Computed values

Pb3O4 (space group Pbam), As substituting for Pb (site 1 of 2), 1 in 12
functional: DFT-HSE06
remark: doubtful: it includes the strain energy of another functional's geometry
ΔE_sub: -0.44 eV

trigonal MoSi₅C₆ (space group P3m1), substitutional Ga on the Si site (Ga_Si) (site 4 of 5), 1 in 20
functional: MS-PBEl
density of states within about 0.4 eV of the Fermi energy: 0.197 states/eV per atom